Computed values

InGaAl2N4 [I-4] by HSE06@PBE → calculated direct band gap 3.104 eV
GeN<sub>4</sub>Si<sub>2</sub> [R3m] by r2SCAN+rVV10 (remark: doubtful: it includes the strain energy of another functional's geometry) → ΔH<sub>f</sub> -0.83 eV per atom